DFT results

## MgTi3N4 (Pm-3m, #221)
r2SCAN results
V/N: 9.5 Å³ per atom

## LiHf3N4 (Pm-3m)
r2SCAN results
V/N: 11.0 Å³ per atom